Computed values

At the r2SCAN on r2SCAN+rVV10 geometries level, a surface Rh atom (bonded to H and 9 Rh; level with the adsorbate-free surface's top heavy atom; one of 2 alike) beside reacted AlHMe2 (split into C2H6Al (on Rh) and H (on Rh)) on bare Rh(111) slab (areal coverage of 1.01 per square nanometer) (remark: other products may be lower) shows a Bader charge on Rh in the ground state of -0.01 e and a final-state Bader charge of Rh, including the core-hole charge of -0.12 e.